With r2SCAN+rVV10, we obtain for Ba2P [Pnnm] a Drude plasma frequency of 0.43 eV, an rms Fermi velocity ⟨v_F²⟩^(1/2) of 2.30 ×10⁵ m/s, a product of resistivity and mean free path of 688 ×10⁻¹⁶ Ω m², a minimum unscreened plasma frequency of 0.20 eV, a Drude plasma energy (maximum over directions) of 0.68 eV and a figure of merit ρλ along the optimal transport axis of 301 ×10⁻¹⁶ Ω m². Calculations on NiIr2Se5 [Cmcm] with r2SCAN+rVV10 yield a modulus of the iridium nuclear quadrupole coupling e²Qq/h of 207 MHz and a highest-frequency Ir NQR line of 103 MHz.